Relaxed structures from a DFT study of the aqueous cleavage of the Si-C bond of Si(CH3)(OH)2-CH3 (a cluster model of a low-k organosilicate) by HF; 3 further explicit waters

They can include metastable forms and fragments. Learned potentials proposed many of the starting structures.

The reactants' complex (2 C, 1 F, 15 H, 5 O and 1 Si atoms, singlet), relaxed in B3LYP-D4 in a continuum of water:
24
pbc="F F F"
C -0.421 -0.781 -2.269
Si 0.72 -0.765 -0.813
O 1.147 0.845 -0.617
O -0.064 -1.294 0.558
C 2.248 -1.798 -0.972
F -2.627 -0.496 0.882
O -0.764 2.8 -0.261
O 0.451 0.33 2.792
O -1.807 1.507 1.847
H -0.798 -1.799 -2.457
H 0.102 -0.435 -3.176
H -1.285 -0.12 -2.097
H 1.845 1.053 0.023
H -1.026 -1.093 0.634
H 2.852 -1.471 -1.833
H 2.87 -1.717 -0.065
H 1.988 -2.859 -1.115
H -2.297 0.43 1.323
H -1.356 2.806 -1.029
H -0.072 2.129 -0.475
H 0.385 -0.365 2.098
H 0.368 -0.141 3.635
H -0.986 1.181 2.305
H -1.472 2.053 1.08

The products' complex (2 C, 1 F, 15 H, 5 O and 1 Si atoms, singlet), relaxed in B3LYP-D4 in a continuum of water:
24
pbc="F F F"
C -0.827 -3.482 -0.893
Si -0.439 -1.699 -0.723
O -1.663 -0.887 -0.021
O 0.031 -1.051 -2.145
C 0.016 1.4 2.708
F 0.853 -1.556 0.284
O 2.485 0.837 0.128
O 0.71 1.559 -1.802
O -1.663 1.77 -0.422
H -1.666 -3.628 -1.591
H -1.11 -3.909 0.082
H 0.044 -4.037 -1.276
H -1.703 0.105 -0.117
H 0.283 -0.092 -2.158
H 0.524 1.188 3.66
H -1.021 1.71 2.904
H 0.015 0.498 2.081
H 2.04 -0.004 0.339
H 1.434 1.428 -1.137
H 2.384 1.374 0.93
H 1.066 2.142 -2.491
H -0.814 1.855 -0.918
H -1.528 2.271 0.397
H 0.546 2.208 2.181

An intermediate (2 C, 1 F, 15 H, 5 O and 1 Si atoms, singlet), relaxed in B3LYP-D4 in a continuum of water:
24
pbc="F F F"
C -0.222 -0.161 3.288
Si -0.159 0.271 1.513
O -1.503 -0.03 0.729
O 1.08 0.953 0.878
C 0.887 -2.662 0.757
F -1.9 0.343 -1.63
O 0.364 -0.53 -2.624
O 1.32 1.597 -1.501
O -0.952 2.766 -1.953
H -0.791 -1.091 3.434
H 0.792 -0.266 3.698
H -0.74 0.649 3.83
H -1.433 1.902 -1.83
H 1.246 1.328 -0.468
H 1.546 -2.134 1.463
H 1.324 -3.649 0.546
H 0.808 -2.097 -0.182
H -1.671 0.138 -0.3
H -1.267 3.346 -1.243
H 0.346 -0.52 -3.593
H 1.083 0.743 -2.008
H 0.509 2.191 -1.671
H -0.557 -0.287 -2.333
H -0.11 -2.8 1.2

An intermediate (2 C, 1 F, 15 H, 5 O and 1 Si atoms, singlet), relaxed in B3LYP-D4 in a continuum of water:
24
pbc="F F F"
C -0.396 -3.064 -1.276
Si -0.316 -1.297 -0.807
O -1.24 -0.963 0.45
O 0.487 -0.241 -1.595
C 2.092 -1.865 1.258
F 1.251 2.159 1.454
O -1.882 3.018 -0.703
O -1.416 1.376 1.514
O 0.782 2.257 -0.879
H -0.428 -3.698 -0.377
H 0.464 -3.337 -1.903
H -1.323 -3.237 -1.85
H -1.695 1.979 0.788
H 0.683 1.299 -1.18
H 2.975 -2.067 1.88
H 1.235 -2.426 1.657
H 2.308 -2.187 0.228
H 1.877 -0.786 1.279
H -2.468 2.682 -1.4
H -2.132 3.949 -0.587
H -0.49 1.643 1.694
H -1.31 -0.027 0.863
H -0.134 2.622 -0.918
H 1.077 2.211 0.411

An intermediate (2 C, 1 F, 15 H, 5 O and 1 Si atoms, singlet), relaxed in B3LYP-D4 in a continuum of water:
24
pbc="F F F"
C -0.719 -1.033 3.042
Si -0.108 -0.741 1.352
O -0.76 -1.491 0.149
O 1.155 0.194 1.211
C -1.967 1.756 1.028
F -0.277 -1.428 -2.146
O 2.412 -1.676 -2.088
O 2.235 0.81 -0.956
O 0.036 1.229 -2.542
H -1.778 -1.327 3.021
H -0.132 -1.853 3.489
H -0.582 -0.131 3.655
H -0.181 0.272 -2.457
H 1.619 0.456 0.296
H -1.394 1.643 0.096
H -2.681 2.584 0.905
H -1.291 1.992 1.863
H -0.518 -1.459 -0.977
H -0.695 1.692 -2.105
H 2.781 -1.72 -2.983
H 2.466 -0.061 -1.369
H 1.482 1.127 -1.517
H 1.434 -1.674 -2.21
H -2.536 0.839 1.241
